{"compound": "tetragonal AuBa5Zn4", "space_group": "P4/mmm", "method": "HSE06", "E_f [eV atom⁻¹]": -0.24}
{"compound": "hexagonal GaRhU", "space_group": "P-62m", "method": "r2SCAN", "remark": "doubtful", "E_f [eV atom⁻¹]": -0.69}
{"compound": "trigonal CInNbTi", "space_group": "P-3m1", "method": "OFR2", "E_f [eV atom⁻¹]": -0.68}
{"compound": "trigonal Nb3S8Ti", "space_group": "P-3m1", "method": "LDA", "E_f [eV atom⁻¹]": -1.29}
{"compound": "triclinic As2Ru2SeTe", "space_group": "P-1", "method": "PBEsol", "E_f [eV atom⁻¹]": -0.42}
{"compound": "trigonal PdPtTe6Zn", "space_group": "P312", "method": "PBEsol", "E_f [eV atom⁻¹]": -0.29}
{"compound": "monoclinic Bi3LaMo4N12", "space_group": "C2", "method": "PET-OMAD-S (machine-learned potential)", "E_f [eV atom⁻¹]": -0.18}
{"compound": "trigonal Hg2Te3Zn", "space_group": "P-3m1", "method": "PBEsol+D3(BJ)", "E_f [eV atom⁻¹]": -0.08}
{"compound": "cubic CoGeNi2", "space_group": "F-43m", "method": "PBEsol", "E_f [eV atom⁻¹]": -0.18}
{"compound": "VRuCrPt", "space_group": "Pmmm", "method": "PBEsol", "E_f [eV atom⁻¹]": -0.24}
{"compound": "Ir2NiSn", "space_group": "P4/mmm", "method": "LAK", "remark": "doubtful: it includes the strain energy of another functional's geometry", "E_f [eV atom⁻¹]": -0.01}
{"compound": "cubic Al3Pu", "space_group": "Pm-3m", "method": "PET-OMat-S (machine-learned potential)", "E_f [eV atom⁻¹]": -0.32, "experiment": "Al3Pu (phase not stated): formation enthalpy -180.8 kJ/mol"}